Compound & Space group & Case & Functional & Result \\
\hline
Ge1 La1 P1 Ru2 & I4mm, no. 107 & same cell size and shape as SrRu2GeP & DFT-LDA & DOS within ~0.2 eV of E_F 0.463 states/eV per atom \\
Ag4 Rh1 & I4/m, no. 87 & under uniaxial strain of +2.4% in the [001] direction, other dimensions fixed & r2SCAN meta-GGA & DOS within ~0.2 eV of E_F 0.425 states/eV per atom; elastic strain energy 4.451 meV per atom; uniaxial stress σ (positive in tension) 3.510 GPa \\
Bi1 Ni6 V1 & P4/mmm, no. 123 & (001) biaxial strain, ε = -2% & HISS & DOS within ~0.2 eV of E_F 0.433 states/eV per atom; elastic strain energy 7.825 meV per atom; mean biaxial stress (tension positive) -5.594 GPa \\
C2 Mg1 P1 Ti4 & P-6m2, no. 187 & - & r2SCAN+SOC & DOS within ~0.2 eV of E_F 0.639 states/eV per atom \\